Simulation summary

Compound & Case & Functional & Remark & Initial-state O 1s binding-energy shift (relative to its element's mean in the defect-free film) [eV] & Initial-state O 1s binding-energy shift (relative to the same atom without the defect) [eV] \\
\hline
non-crystalline InGaZnO$_{4}$ & O atom (bonded to 1 In, 1 Ga and 1 Zn; 2.88 Å from the defect) at interstitial H (charge -1; as H on metal; nearest metals Ga at 1.6 Å, Zn at 1.8 Å, Ga at 2.9 Å, In at 3.0 Å and Ga at 3.2 Å) & r²SCAN & not checked against measurements; a learned potential made the glass; usually not the lowest form at this charge; without the cell's charged background, about 0.2 eV higher per unit of positive charge; with the core hole its sign may differ & -0.14 & 0.06 \\